Simulation summary

In2Al5GaTe4S4 (Cm) by r²SCAN+D3(BJ) (remark: doubtful: the gap is so narrow that the bands may be inverted) -> average electron effective mass 0.52 m0
CoCl3 (cobaltic chloride) (R-3), nanosheet, N = 2 layers by rev-vdW-DF2 (remark: doubtful) -> average electron effective mass 8.07 m0
Janus SnSSe (P3m1) by DFT (LDA) -> average electron effective mass 0.34 m0
TlAgSnFCl5 (Imm2) by DFT-r2SCAN -> average electron effective mass 0.61 m0
Al2Te5 (I4/m) by DFT-PBEsol -> average electron effective mass 0.50 m0
AlGa3P4S12Se4 (P1) by DFT-r2SCAN -> average electron effective mass 0.91 m0
K2AuBr5 (I4mm) by DFT-r2SCAN (remark: doubtful) -> average electron effective mass 0.54 m0
AcZnAsO (P4/nmm) by DFT-PBEsol (remark: doubtful: the gap is so narrow that the bands may be inverted) -> average electron effective mass 0.21 m0
Sr2SbAsO6 (C2/m) by DFT-PBEsol -> average electron effective mass 0.33 m0
RbSbTe2 (R3m) by WC -> average electron effective mass 0.14 m0
BaHfSe3 (Cmcm) by optB88-vdW -> average electron effective mass 0.24 m0
Cs4MgP2 (R-3m) by WC -> average electron effective mass 0.27 m0
Ga6N5P (R3) by DFT-r2SCAN -> average electron effective mass 0.16 m0
MgYCuP2 (P3m1) by rMS-RPBEl -> average electron effective mass 0.47 m0
Ga6Te4SeS (Cm), nanosheet, N = 2 layers by r²SCAN+D4 -> average electron effective mass 0.35 m0
Ba2Sc2Au2TeSe5 (Pm) by DFT-r2SCAN -> average electron effective mass 0.55 m0